| crystal | space group | case | functional | Bader charge on Rh for defect charge state q = +2 [e] | Bader charge on Rh for defect charge state q = +1 [e] | Bader charge on Rh for defect charge state q = 0 [e] | Bader charge on Rh for defect charge state q = -1 [e] |
|---|---|---|---|---|---|---|---|
| MgZn3Se4 | P-43m | Rh on Mg's site, an ordered alloy | r²SCAN | 0.42 | 0.43 | 0.44 | 0.23 |